Computed values

According to r2SCAN+rVV10, a wurtzite AlN(0001) capacitor with short-circuited Ni(001) electrodes (thickness 8 cation planes, fcc-Ni strained in plane to the ferroelectric, atomically sharp interfaces, monodomain, plane index increasing along P) (remark: not checked against measurements; the electrode is strained by up to 5.8%) has a Bader charge averaged over the cations in cation plane 1 of 2.39 e, a Bader charge averaged over the cations in cation plane 2 of 2.40 e, a Bader charge averaged over the cations in cation plane 3 of 2.40 e, a Bader charge averaged over the cations in cation plane 4 of 2.40 e, a Bader charge averaged over the cations in cation plane 5 of 2.40 e and a Bader charge averaged over the cations in cation plane 6 of 2.40 e.
According to r2SCAN+rVV10, a short-circuited capacitor of (001)-oriented monoclinic ZrO2 (space group P21/c) with (110)-oriented iridium electrodes (8 cation planes thick, clamped to the polar phase's lattice, twofold axis a along the polar phase's long axis, fcc Ir strained to fit the film, abrupt single-domain model, planes counted from an interface, mean of both sides) (remark: not checked against measurements) has a Bader charge averaged over the cations in cation plane 1 of 2.53 e, a Bader charge averaged over the cations in cation plane 2 of 2.67 e, a Bader charge averaged over the cations in cation plane 3 of 2.67 e and a Bader charge averaged over the cations in cation plane 4 of 2.67 e.